First-principles data

With r²SCAN, we obtain for a substitutional gold impurity at the platinum site (site 2 of 2) in orthorhombic Nb1 Pt3 (Pmmn) (on 1 of 24 sublattice sites) a density of electronic states g(E) within roughly 0.4 eV on either side of the Fermi level of 0.536 states/eV per atom.
With DFT-LDA, we obtain for orthorhombic Ag1 Co2 Nb1 Ni2 (Imm2) (remark: doubtful) a volume of 11.8 Å³/atom.
With GGA-PBEsol, we obtain for a neutral Zn vacancy (site 3 of 4) in Mg3RhZn8 (Cm) (36-atom cell, from the pure elements) (remark: doubtful: a label or description may not fit the structure that was computed) a formation enthalpy of 0.35 eV.
Calculations on cubic Mg₂SiO₄ (dimagnesium silicate) (Fd3̄m) with HSE yield a calculated maximum gap around the Fermi energy of 6.985 eV and a calculated E_gap (HOMO-LUMO) of 6.985 eV. Experimentally, Mg2SiO4 (forsterite, Pnma) has a band gap of 8.8 eV.